At the PET-OMat-S (machine-learned potential) level, monoclinic InGa3N3As in Cm, no. 8 (+1% (010) biaxial strain) shows a min. optical phonon freq. at Γ (imag. as negative) of 74.99 cm-1. At the HSE06 hybrid DFT level, PbTi2O5 in C2 shows a min. optical phonon freq. at Γ (imag. as negative) of -52.82 cm-1. At the DFT (PBEsol) level, tetragonal BeZnS2 (beryllium zinc sulfide) in P-4m2, no. 115 (at 3 GPa) shows a min. optical phonon freq. at Γ (imag. as negative) of 142.3 cm-1, a direction-averaged lattice contribution to the thermal conductivity at 300 K of 34.15 W/m-K, a κ_lat ⊥ c at 300 K of 38.26 W/m-K, a phonon thermal conductivity along the c-axis at 300 K of 25.94 W/m-K and a κ_l,avg (300 K, no isotope scattering) of 38.20 W/m-K. At the DFT (PBEsol) level, tetragonal intermetallic TaNi6Sn in P4/mmm, no. 123 shows a min. optical phonon freq. at Γ (imag. as negative) of 116.2 cm-1. According to r2SCAN meta-GGA, tetragonal TiTaO4 (titanium tantalum oxide) in I41md, no. 109 has a min. optical phonon freq. at Γ (imag. as negative) of 103.7 cm-1. According to DFT (PBEsol), tetragonal Ba2SeTe in P4/mmm, no. 123 has a min. optical phonon freq. at Γ (imag. as negative) of 44.69 cm-1, a direction-averaged lattice contribution to the thermal conductivity at 300 K of 3.490 W/m-K, a κ_lat ⊥ c at 300 K of 3.610 W/m-K, a phonon thermal conductivity along the c-axis at 300 K of 3.250 W/m-K and a κ_l,avg (300 K, no isotope scattering) of 3.532 W/m-K. At the DFT (PBEsol) level, Ag2PtCu2Al3 in Cmm2 shows a min. optical phonon freq. at Γ (imag. as negative) of 36.07 cm-1. At the rVV10 level, trigonal Hf2TiSe3Te3 in P3m1, no. 156 ([11-20] axis strained uniaxially by +1.5%) shows a min. optical phonon freq. at Γ (imag. as negative) of 17.91 cm-1. At the HSE06 hybrid DFT level, TiVCr4 in F-43m shows a min. optical phonon freq. at Γ (imag. as negative) of 238.2 cm-1. At the DFT (PBEsol) level, orthorhombic CdHg2ZnTeS3 in Amm2, no. 38 (+6.75% shear deformation between [010] and [001]) shows a min. optical phonon freq. at Γ (imag. as negative) of 23.65 cm-1. At the DFT (PBEsol) level, hexagonal Zr4ZnC2Sb in P-6m2, no. 187 shows a min. optical phonon freq. at Γ (imag. as negative) of 59.69 cm-1. At the DFT-LDA level, Ga2SnTe in I-42d shows a min. optical phonon freq. at Γ (imag. as negative) of 45.89 cm-1. According to DFT (PBEsol), Ti4Fe in I4/m (at 12 GPa) has a min. optical phonon freq. at Γ (imag. as negative) of 120.0 cm-1. At the SevenNet-l3i5 (machine-learned potential) level, hexagonal intermetallic LaPtZn in P63/mmc, no. 194 (remark: doubtful: it relaxed to a cell whose proportions differ from the given one's by over 8%) shows a min. optical phonon freq. at Γ (imag. as negative) of 41.99 cm-1. According to MACE-MPA-0 (machine-learned potential), cubic MgO2 (magnesium peroxide) in Pa-3, no. 205 ([001] axis strained uniaxially by +1.5%) has a min. optical phonon freq. at Γ (imag. as negative) of 179.2 cm-1. At the rVV10 level, TaNbPt2S6Se2 in Cm shows a min. optical phonon freq. at Γ (imag. as negative) of 49.31 cm-1. At the r2SCAN meta-GGA level, NbTa2C2 in R-3m (on the lattice of NbV2C2) shows a min. optical phonon freq. at Γ (imag. as negative) of 132.4 cm-1. At the DFT (PBEsol) level, Cd5STe4 in I-4 (+3.38% shear strain between [001] and [110]) shows a min. optical phonon freq. at Γ (imag. as negative) of 40.51 cm-1. At the HSE03 level, cubic intermetallic NbCo2Cu in Fm-3m, no. 225 (keeping the NbCo2Al lattice) (remark: doubtful) shows a min. optical phonon freq. at Γ (imag. as negative) of 188.9 cm-1. According to DFT-LDA, Cd4SSeTe2 in R3m has a min. optical phonon freq. at Γ (imag. as negative) of 23.02 cm-1. At the SevenNet-l3i5 (machine-learned potential) level, tetragonal intermetallic W2NbIr in P42/mmc, no. 131 shows a min. optical phonon freq. at Γ (imag. as negative) of 67.12 cm-1. According to DFT (PBEsol), rhombohedral BeMg3S2Te2 in R3m, no. 160 has a min. optical phonon freq. at Γ (imag. as negative) of 29.37 cm-1, an average high-frequency dielectric constant of 5.420 and a zero-frequency electronic refractive index (directional average) of 2.328. According to DFT (PBEsol), tetragonal B2NAs in P-4m2, no. 115 ([001] axis strained uniaxially by +1.6%) has a min. optical phonon freq. at Γ (imag. as negative) of 307.9 cm-1. At the HSE06 hybrid DFT level, TlMgZnBO3Br2 in R3 shows a min. optical phonon freq. at Γ (imag. as negative) of 27.56 cm-1.